At the HISS level, C on Si's site near the interface of SiO2 on 4H-SiC(1-100) (0.3 Å into the 4H-SiC from interface 2, at a site bonded to 3 C + 1 O) (remark: one site in one model; includes a wider rearrangement of the stack; the same calculation in HSE06 missed its lab check) shows a defect effective U parameter centered on charge state +1 of -0.66 eV.